First-principles data

With DFT-PBEsol, we obtain for fcc Ni a density of states at the Fermi level of 1.647 states/eV per atom, a mean Fermi velocity of 2.949 10⁵ m/s, a spin polarisation near the Fermi level of -79.83 %, a shear modulus (Hill average) of 109.0 GPa, a Young's modulus (Hill average) of 282.7 GPa and an elastic constant C11 of 320.6 GPa. In the lab, Ni (Fm-3m) shows a shear modulus of 77 GPa (annealed), a Young's modulus of 210 GPa (approximate) and a C11 of 250.8 GPa (fcc, single crystal, 300 K, adiabatic).
With PBEsol+D3(BJ), we obtain for CdSiN2 in No. 187 (on the lattice of ZnSiN2) a density of states at the Fermi level of 0.344 states/eV per atom.
Calculations on ordered Zn0.5Cd0.5O in No. 123 (at 6 GPa) with DFT-PBEsol yield a density of states at the Fermi level of 0.048 states/eV per atom.
With r2SCAN+rVV10+SOC, we obtain for PdPtGeSi in No. 6 a density of states at the Fermi level of 0.250 states/eV per atom.